DFT results

Cu segregant at the Σ11 (113)[1-10] STGB in fcc Al, one Al atom replaced by solute per 0.93 nm² of GB, 2.5 Å from the boundary plane by r2SCAN meta-GGA (remark: this method missed its lab check) -> segregation energy from a substitutional site in bulk Al (negative if bound) 0.05 eV